Calculated properties

Ge(100)-(2×1) with one SH and one H on each dimer, all SH on the same side of the dimer row, recoil ejection of H from the surface, PKA: H with 1 H–Ge bond to the surface, depth from topmost atom: 0.89 Å, E_PKA = 3.314 eV, direction: outward normal, cell: 1.28 nm², temperature: 0 K, one trajectory; r2SCAN molecular dynamics; kinetic energy of the H along the normal (at 2.26 fs): 2.28 eV; kinetic energy of the H along the normal (at 5.28 fs): 0.99 eV; kinetic energy of the H along the normal (at 9.8 fs): 0.45 eV; kinetic energy of the H along the normal (at 16.14 fs): 0.23 eV
α-quartz SiO2(0001), initially bare and closed by siloxane bridges, with 3.5 HCl per nm² added, recoil ejection of H from the surface, single trajectory, topmost H bonded to 1 surface O atom and given 5.906 eV of kinetic energy along the outward normal, 1.44 nm² supercell, T = 0 K; r2SCAN molecular dynamics; kinetic energy of the H along the normal (at 1.73 fs): 3.54 eV; kinetic energy of the H along the normal (at 4.29 fs): 1.07 eV; kinetic energy of the H along the normal (at 9.49 fs): 0.32 eV; kinetic energy of the H along the normal (at 16.7 fs): 0.25 eV; kinetic energy of the H along the normal (at 23.25 fs): 0.25 eV